{"compound": "CaMnO3(010)/TlCl(100) stack", "method": "r2SCAN+rVV10 with HSE06 band edges", "VBO (CaMnO3 relative to TlCl) [eV]": -0.54, "CBO (CaMnO3 relative to TlCl) [eV]": -0.89}
{"compound": "InN(0001)A/BiPO4(0001) stack", "method": "r2SCAN+rVV10 with HSE06 band edges", "VBO (InN relative to BiPO4) [eV]": 1.23}
{"compound": "SrGeO3(11-1)/Se(10-10) stack", "method": "r2SCAN+rVV10 with HSE06 band edges", "VBO (SrGeO3 relative to Se) [eV]": -2.50, "CBO (SrGeO3 relative to Se) [eV]": 1.20}
{"compound": "P31c Si3N4(10-10) on I-42d CuBSe2(101)", "method": "r2SCAN+rVV10 with HSE06 band edges", "VBO (Si3N4 relative to CuBSe2) [eV]": -0.86, "CBO (Si3N4 relative to CuBSe2) [eV]": 2.94}
{"compound": "P21/c ZrO2(11-1) on P212121 Rb2S5(001)", "method": "r2SCAN+rVV10 with HSE06 band edges", "VBO (ZrO2 relative to Rb2S5) [eV]": -1.44, "CBO (ZrO2 relative to Rb2S5) [eV]": 1.00}
{"compound": "NbBO4(110)/BeO(10-10) stack", "method": "r2SCAN+rVV10 with HSE06 band edges", "VBO (NbBO4 relative to BeO) [eV]": -2.05, "CBO (NbBO4 relative to BeO) [eV]": -7.34}
{"compound": "Tl2PtCl6(111)/HgF2(111) stack", "method": "r2SCAN+rVV10 with HSE06 band edges", "VBO (Tl2PtCl6 relative to HgF2) [eV]": 0.64, "CBO (Tl2PtCl6 relative to HgF2) [eV]": 0.72}
{"compound": "RuS2(100)/SnO(001) stack", "method": "r2SCAN+rVV10 with HSE06 band edges", "VBO (RuS2 relative to SnO) [eV]": -0.50, "CBO (RuS2 relative to SnO) [eV]": 1.01}
{"compound": "I-42d CuAlSe2(101) on I-42d CuInS2(101), fit 3", "method": "r2SCAN+rVV10 with HSE06 band edges", "remark": "this method missed its lab check", "VBO (CuAlSe2 relative to CuInS2) [eV]": -0.31, "CBO (CuAlSe2 relative to CuInS2) [eV]": 0.81}
{"compound": "AgGaSe2(110)/AgInS2(110) stack, coincidence cell 3", "method": "r2SCAN+rVV10", "remark": "this method missed its lab check", "VBO (AgGaSe2 relative to AgInS2) [eV]": 0.34, "CBO (AgGaSe2 relative to AgInS2) [eV]": 0.36}
{"compound": "tetragonal PbTiO3(100)/InSe(0001) [P-6m2] stack", "method": "r2SCAN+rVV10 with HSE06 band edges", "VBO (PbTiO3 relative to InSe) [eV]": -0.28, "CBO (PbTiO3 relative to InSe) [eV]": 1.48}
{"compound": "NiFe2O4(011) [spinel (111)]/Al5C3N(0001) stack", "method": "r2SCAN+rVV10 with HSE06 band edges", "VBO (NiFe2O4 relative to Al5C3N) [eV]": -0.96, "CBO (NiFe2O4 relative to Al5C3N) [eV]": -0.75}
{"compound": "In2O3(100)/AgYTe2(001) stack", "method": "r2SCAN+rVV10 with HSE06 band edges", "VBO (In2O3 relative to AgYTe2) [eV]": -3.18, "CBO (In2O3 relative to AgYTe2) [eV]": -2.02}
{"compound": "InGaP2(100) [zincblende (110)]/ZnGeAs2(110) stack", "method": "r2SCAN+rVV10 with dielectric-dependent hybrid r2SCAN band edges", "remark": "not checked against measurements", "VBO (InGaP2 relative to ZnGeAs2) [eV]": -0.48, "CBO (InGaP2 relative to ZnGeAs2) [eV]": 0.44}
{"compound": "zinc-blende BN(110)/SrZn2As2(0001) stack", "method": "r2SCAN+rVV10 with HSE06 band edges", "VBO (BN relative to SrZn2As2) [eV]": -3.18, "CBO (BN relative to SrZn2As2) [eV]": 1.53}
{"compound": "Ag2ZnSnS4(001)/LaScO3(100) stack", "method": "r2SCAN+rVV10 with HSE06 band edges", "VBO (Ag2ZnSnS4 relative to LaScO3) [eV]": 1.94, "CBO (Ag2ZnSnS4 relative to LaScO3) [eV]": -2.57}
{"compound": "AlGaN2(100) [wurtzite (11-20)]/rhombohedral Ga2O3(01-12) stack", "method": "r2SCAN+rVV10 with HSE06 band edges", "VBO (AlGaN2 relative to Ga2O3) [eV]": 1.35, "CBO (AlGaN2 relative to Ga2O3) [eV]": 1.11}
{"compound": "ScAlN2(100) [wurtzite (11-20)]/Ta3N5(001) stack", "method": "r2SCAN+rVV10 with HSE06 band edges", "VBO (ScAlN2 relative to Ta3N5) [eV]": 0.52, "CBO (ScAlN2 relative to Ta3N5) [eV]": 2.49}
{"compound": "CuGaSe2(110)/BeTe(110) stack", "method": "HSE06 hybrid DFT", "VBO (CuGaSe2 relative to BeTe) [eV]": -0.24}
{"compound": "cubic ZrO2(111)/BaSe3(100) stack", "method": "r2SCAN+rVV10 with HSE06 band edges", "VBO (ZrO2 relative to BaSe3) [eV]": -2.27, "CBO (ZrO2 relative to BaSe3) [eV]": 0.86}
{"compound": "monoclinic ZrO2(110)/Lu2Si2O7(110) stack", "method": "r2SCAN+rVV10 with HSE06 band edges", "VBO (ZrO2 relative to Lu2Si2O7) [eV]": 0.47, "CBO (ZrO2 relative to Lu2Si2O7) [eV]": -1.05}
{"compound": "Ia-3 Sc2O3(110) on Fd-3m C(110)", "method": "r2SCAN+rVV10 with HSE06 band edges", "VBO (Sc2O3 relative to C) [eV]": -2.18, "CBO (Sc2O3 relative to C) [eV]": -1.80}
{"compound": "SiC2N4(110)/AlGaAs2(100) [zincblende (110)] stack", "method": "r2SCAN+rVV10 with HSE06 band edges", "VBO (SiC2N4 relative to AlGaAs2) [eV]": -1.78, "CBO (SiC2N4 relative to AlGaAs2) [eV]": 2.03}
{"compound": "MnTe(0001)/Ag3AsSe3(11-20) stack", "method": "r2SCAN+rVV10 with HSE06 band edges", "VBO (MnTe relative to Ag3AsSe3) [eV]": 0.34, "CBO (MnTe relative to Ag3AsSe3) [eV]": 0.05}